crystal, system, theory, remark, initial-state O 1s core-level shift (CLS) from the mean O binding energy in the defect-free film [eV], initial-state O 1s core-level shift (CLS) from the same atom's binding energy in the pristine structure [eV]
amorphous 1:2:1 indium-gallium-zinc oxide, "O atom (bonded to 1 In, 1 Ga and 2 Zn; to 1 Ga and 2 Zn without the defect; 3.64 Å from the defect) at interstitial H (charge +1; as a hydroxyl; nearest metals Zn at 2.4 Å, In at 2.6 Å, In at 2.6 Å, Ga at 2.9 Å and Ga at 3.0 Å)", r2SCAN, "not checked against measurements; a learned potential made the glass; without the cell's charged background, about 0.2 eV higher per unit of positive charge; with the core hole its sign may differ", -0.10, 0.26
amorphous InGaZnO4 generated with a cooling rate of 270 K/ps, "O atom (bonded to 3 Ga; 3.38 Å from the defect) at interstitial H (charge +1; as a hydroxyl; nearest metals Ga at 2.4 Å, Zn at 2.6 Å, Ga at 2.6 Å, In at 2.7 Å and In at 2.7 Å)", r2SCAN, "not checked against measurements; a learned potential made the glass; without the cell's charged background, about 0.2 eV higher per unit of positive charge; with the core hole its sign may differ", -0.01, 0.10
amorphous InZnO_x (In/Zn = 1/2), "O atom (bonded to 2 In and 2 Zn; 3.72 Å from the defect) at interstitial H (charge -1; as H on metal; nearest metals Zn at 1.6 Å, In at 1.9 Å, Zn at 2.7 Å, Zn at 2.8 Å and Zn at 2.8 Å)", r2SCAN, "not checked against measurements; a learned potential made the glass; the structure isn't a minimum in HSE06; usually not the lowest form at this charge; without the cell's charged background, about 0.2 eV higher per unit of positive charge; with the core hole its sign may differ", -0.04, 0.23
amorphous 4:2:3 indium-gallium-zinc oxide, "O atom (bonded to 3 In and 1 Zn; 3.08 Å from the defect) at an O vacancy (charge 0; the missing O was bonded to 4 In; nearest metals In at 2.2 Å, In at 2.2 Å, In at 2.4 Å, In at 2.4 Å and In at 3.1 Å)", r2SCAN, not checked against measurements; a learned potential made the glass; with the core hole its sign may differ, 0.42, 0.18